DFT results

aluminum nitride AlN, Ni incorporated on the Al sublattice, charge +1, spin 1, about C3v symmetry, nucleus: N with 1 Ni at 1.93 Å and 3 Al at 1.94 Å, 1.93 Å from the atom with the most spin
functional: PBEsol on HSE06 geometries
remark: may be spin-contaminated
¹⁴N Fermi contact hyperfine constant: 1.71 MHz
nitrogen-14 anisotropic hyperfine parameter (A∥ − a)/2: -1.56 MHz
¹⁴N NQCC: 4.26 MHz
N↑ − N↓ in the atom's Voronoi cell: 0.009 electrons